First-principles data

[CCSD(T)//ωB97X-D3(BJ)] the gas-phase dissociative ionization e⁻ + Mo(PhEt) → Mo + PhEt⁺ + 2 e⁻, PhEt: ethylbenzene (remark: not checked against measurements; a large triples correction): thermochemical threshold energy at 0 K = 10.13 eV
[optB88-vdW//rev-vdW-DF2] CH3CHI adsorbed on Ru(0001) precovered with 1.9 chd per nm², 1.59 nm² cell, chd: 1,3-cyclohexadiene (remark: the same calculation in rev-vdW-DF2 missed its lab check on clean surfaces; an adsorbed state may be short-lived): formation energy (against CH4(g), HI(g) and H2(g)) = 1.95 eV
[DFT-HSE06] 4H-carborundum, defect pair of O at an interstitial site and a Mg atom occupying a Si lattice site (O_i–Mg_Si), polytype: 4H, site: Si (k), charge: -1, electron spin: 1/2, symmetry: ~Cs: net spin on all the C atoms = 0.83 electrons, net spin on all the Mg atoms = 0.02 electrons, net spin on all the O atoms = 0.09 electrons, net spin on all the Si atoms = 0.06 electrons
[DFT-HSE06] substitutional carbon (C_O) with additional hydrogen near the a-HfO2/a-In3GaZn2O8 heterointerface, at a depth of 6.4 Å in amorphous In3GaZn2O8 from interface 2 (remark: one site in one model; includes a wider rearrangement of the stack; the passivant doesn't stay bonded at the defect; binding against interstitial H probably comes from the glass's unlike sites, not an attraction; not checked against measurements): binding energy (positive if bound) relative to interstitial H 6.3 Å into the amorphous In3GaZn2O8 (Fermi level at mid-gap of amorphous In3GaZn2O8) = 0.46 eV
[ωB97X-D3(BJ)] transition structure for formation of SiHClI2 and SnHCl3 via gas-phase ligand exchange of SiH2I2 with SnCl4, on the singlet surface: magnitude of the imaginary frequency = 110 cm-1, Si-Sn distance (additional bond between the two reactants) = 3.17 Å, Si-Sn Mayer bond order (additional bond between the two reactants) = 0.14, total Hirshfeld charge on the first reactant's atoms = -0.04 e
[r2SCAN+rVV10] substrate-free ZrO2 film with a thickness of 6 cation layers, cut parallel to the (111) plane of the polar Pca21 crystal, polar axis c, with 1 × (OH⁻ added on the positive face and H⁺ added on the negative face), doped with 1 Ti for Zr per 46 Å² cell, dopants in the outermost cation layer at the polarization's negative face (remark: not checked against measurements): mean effective coordination number of Ti = 5.1, mean bond length of Ti = 1.970 Å, mean Bader charge of Ti = 2.31 e, mean change in the bond vectors far from the dopants = 0.00 Å
[transition-state theory on r2SCAN+rVV10] single W adatom on the Cu(100) surface alloy with 25 at.% Ni in the outermost layer (remark: not checked against measurements; a lower route may have been missed; probably depends on the cell's size; functionals disagree on its spin; the added element's arrangement is assumed; the prefactor is assumed, and may be tenfold off): rate per path of exchange with a surface atom (25 °C) = 11000 s⁻¹, rate per path of exchange with a surface atom (100 °C) = 580000 s⁻¹, rate per path of exchange with a surface atom (250 °C) = 5.3e+07 s⁻¹, rate per path of exchange with a surface atom (400 °C) = 6.4e+08 s⁻¹
[PBE0-D3(BJ)/SMD//B3LYP-D4 with no outer waters] aqueous conversion of [NbO(C2H3O2)(C2H4O2)(OH)2(H2O)] (distorted octahedral, singlet, ligand bound by 2 carboxyl O, protonated at carboxyl O) to [NbO(C2H3O2)(C2H4O2)(OH)2] (octahedral, singlet, ligand bound by 3 carboxyl O, protonated at carboxyl O), balanced by liquid water; ligand, in any protonation state: acetate (remark: not checked against measurements): standard Gibbs energy change at 25 °C = 6.6 kJ/mol
[ωB97M-V/SMD//B3LYP-D4] cleavage of the Ga–O bond by aqueous HF2⁻ in the GaF2(H2O)-OGa(OH)2(H2O) cluster model of Ga2O3, 3 additional explicit water molecules, 1 M etchant, pathway in which the metal first binds the incoming group (remark: this method missed its lab check; includes the metal's uptake of water; the metal may hold too few waters; forms with a further bridge, which can be much lower, were left out): Gibbs energy of the product complex relative to the separated reactants (25 °C) = -39.7 kJ/mol
[ωB97M-V//ωB97X-D3(BJ)] intermediate minimum on the potential energy surface for the gas-phase ligand exchange HfCl4 + BBr3 → HfBrCl3 + BBr2Cl, on the singlet surface, new bonds made with the old ones still present (remark: not checked against measurements): enthalpy at 298 K relative to the separated reactants = -24.3 kJ/mol
[HSE06 on r2SCAN geometries] amorphous indium gallium oxide with an atomic In:Ga ratio of 1:2, O atom (neighbours Ga at 1.78 Å (which has 4 O), In at 1.97 Å (4 O); 2.92 Å from the defect) at an O vacancy (charge 0; the missing O was bonded to 2 In and 1 Ga; nearest metals In at 1.8 Å, Ga at 1.8 Å, In at 2.5 Å, Ga at 3.6 Å and Ga at 3.6 Å) (remark: such values missed their lab check; a learned potential made the glass): quadrupole coupling C_Q of ¹⁷O = -7.74 MHz, field-gradient asymmetry η = 0.28
[DFT-r2SCAN] a-InGaZnO4 (cooling rate 3 K/ps), O atom (bonded to 1 In, 1 Ga and 2 Zn; 3.52 Å from the defect) at interstitial H (charge -1; as a hydroxyl; nearest metals Ga at 2.4 Å, Zn at 2.4 Å, In at 2.5 Å, In at 2.8 Å and Ga at 3.3 Å) (remark: such values missed their lab check; a learned potential made the glass; it may ionize in a larger cell; metals trap two of the electrons, and in HSE06 such forms are almost never as stable as charge +1; includes a lasting rearrangement of the glass): quadrupole coupling C_Q of ¹⁷O = -2.97 MHz, field-gradient asymmetry η = 0.89
[HSE06 ΔSCF] SiO2/GaN (polar faces), N atom (bonded to 4 Ga at 1.88 to 1.98 Å; 2.8 Å from the defect's centre; 1.4 Å into the GaN from the interface at the Ga face (0001) of GaN) at an O vacancy with added F (charge +1; 1.0 Å into the amorphous SiO2 from the interface at the Ga face (0001) of GaN) in a stack (remark: atoms' shifts narrowly missed their lab check; one small model of the interface): core-level N 1s binding-energy shift (relative to the mean line inside the GaN without the defect) = 0.77 eV
[r2SCAN+rVV10 on rescaled r2SCAN geometries] TiAlN2 (space group I41/amd), interstitial S, most stable site, S taken from S2 gas (remark: not checked against measurements; the small cell strains the interstitial, raising its energy): solution energy (without zero-point energy) = 5.49 eV, solution energy (with zero-point energy from r2SCAN) = 5.55 eV
[r2SCAN+rVV10] rock-salt PbSe (space group Fm-3m), Cr on Pb's site (remark: this charge state isn't settled): distance from the Cr atom to its nearest neighbour, Se (charge +1) = 2.62 Å, displacement of the Cr atom from the lattice site (charge +1) = 0.01 Å, distance from the Cr atom to its nearest neighbour, Se (charge 0) = 2.71 Å, displacement of the Cr atom from the lattice site (charge 0) = 0.03 Å
[B3LYP-D4/C-PCM] second transition state in the aqueous cleavage of the Si-C bond of Si(OH)2-CH2 in the ring Si(OH)2CH2(SiH2CH2)2 (a cluster model of SiC or SiCO) by HF, 3 further explicit waters, etchant at 1 mol/L, associative path; at this point: Si-C breaks and 2 H transfers: Si-C distance (bond to the leaving group) = 2.835 Å, magnitude of the imaginary frequency = 307 cm-1